Simulation summary

InGaZnO4 (amorphous, low density, 5.24 g/cm³), Zn atom (neighbours O at 1.96, 1.97, 2.15 and 2.44 Å; H at 1.68 Å; nearest metal Zn at 2.50 Å; 1.68 Å from the defect) at interstitial H (charge -1; as H on metal; nearest metals Zn at 1.7 Å, Zn at 1.8 Å, Zn at 2.9 Å, In at 3.0 Å and Ga at 3.6 Å) | LAK ΔSCF on r2SCAN geometries (remark: not checked against measurements; a learned potential made the glass; usually not the lowest form at this charge; includes a lasting rearrangement of the glass; without the cell's charged background, about 0.2 eV higher per unit of positive charge) | core-electron binding energy shift ΔCEBE of Zn 2p from the Zn mean in the defect-free film: 0.14 eV